{"compound": "Pd2TeSe3", "space_group": "P1", "method": "HSE06", "theoretical bandgap energy [eV]": 0.84}
{"compound": "Ca2ZnGe", "space_group": "P21/m", "method": "BEEF-vdW", "average volume per atom [A^3/atom]": 25.9}
{"compound": "LaMnGa3", "space_group": "I-4m2", "method": "r2SCAN", "maximum atomic magnetic moment μ_max [μ_B]": 3.86, "saturation magnetization [T]": 0.46, "abs((N_↑ − N_↓)/(N_↑ + N_↓)) at EF [%]": 31, "energy gain of the FM state over the most stable alternative spin configuration [meV per magnetic atom]": 89.3}
{"compound": "Sc4Mg2NiSi3", "space_group": "Amm2", "method": "r2SCAN", "magnetization M [μ_B/atom]": 0.00}
{"compound": "Sc2AlTe2Br5", "space_group": "C2/m", "method": "r²SCAN+D4", "mass of bromine liberated in step 1 relative to initial sample mass [%]": 5.2}
{"compound": "K2OsNCl5", "space_group": "I4mm", "method": "PBE", "E_f [eV/atom]": -1.02}
{"compound": "PI4Br", "space_group": "P-43m", "method": "HSE06", "theoretical bandgap energy [eV]": 1.89}
{"compound": "Th4U3Tc3", "space_group": "P63mc", "method": "r2SCAN", "bulk modulus K [GPa]": 78}
{"compound": "NbIn8S", "space_group": "P-3m1", "method": "r2SCAN", "magnetization M [μ_B/atom]": 0.00}
{"compound": "Ti2Cu3Al", "space_group": "P63/mmc", "system": "no spin", "method": "r2SCAN", "average volume per atom [A^3/atom]": 13.8}
{"compound": "Ce2IrIn8", "space_group": "P4/mmm", "method": "PBE", "shear modulus G [GPa]": 39.2, "Young's modulus [GPa]": 98}
{"compound": "Na2Si2O5", "space_group": "Ccc2", "method": "HSE06", "theoretical bandgap energy [eV]": 6.21}
{"compound": "rhombohedral perovskite BiAlO3", "method": "HSE06", "theoretical direct gap Eg^dir [eV]": 4.01}
{"compound": "Mn2FeF6", "space_group": "P-31m", "method": "PBE", "magnetization M [μ_B/atom]": 0.67}
{"compound": "Ba3GeSe", "space_group": "Cmcm", "method": "r²SCAN+rVV10", "magnetization M [μ_B/atom]": 0.00}
{"compound": "Na2CoFe2O5", "space_group": "Pc", "method": "r2SCAN", "maximum atomic magnetic moment μ_max [μ_B]": 3.51, "saturation magnetization [T]": 0.00, "energy gain of the FM state over the most stable alternative spin configuration [meV per magnetic atom]": -278.1}
{"compound": "Gd5Ru2O12", "space_group": "C2/m", "method": "r2SCAN", "maximum atomic magnetic moment μ_max [μ_B]": 6.87, "saturation magnetization [T]": 0.00}
{"compound": "Zr5MnGa3", "space_group": "P63/mcm", "method": "r2SCAN", "maximum atomic magnetic moment μ_max [μ_B]": 4.20, "saturation magnetization [T]": 0.00, "abs((N_↑ − N_↓)/(N_↑ + N_↓)) at EF [%]": 0.0, "energy gain of the FM state over the most stable alternative spin configuration [meV per magnetic atom]": -124}
{"compound": "MnNiBe2", "space_group": "Fm-3m", "method": "r2SCAN", "maximum atomic magnetic moment μ_max [μ_B]": 3.15, "saturation magnetization [T]": 1.01, "abs((N_↑ − N_↓)/(N_↑ + N_↓)) at EF [%]": 50, "energy gain of the FM state over the most stable alternative spin configuration [meV per magnetic atom]": 99}
{"compound": "MgAu4Sn5", "space_group": "Cm", "method": "r2SCAN", "E_f [eV/atom]": -0.20}
{"compound": "La2MnAs2S", "space_group": "Cmcm", "method": "r2SCAN", "maximum atomic magnetic moment μ_max [μ_B]": 3.98, "saturation magnetization [T]": 0.00, "abs((N_↑ − N_↓)/(N_↑ + N_↓)) at EF [%]": 0.0, "energy gain of the FM state over the most stable alternative spin configuration [meV per magnetic atom]": -391}
{"compound": "Rb2CuAuCl6", "space_group": "I4/mmm", "method": "HSE06", "theoretical direct gap Eg^dir [eV]": 0.69}
{"compound": "TiPtSi", "space_group": "Pnma", "method": "PBE", "average volume per atom [A^3/atom]": 15.0}
{"compound": "Ti2Mn4Au3", "space_group": "P4/nmm", "method": "r2SCAN", "magnetization M [μ_B/atom]": 0.00}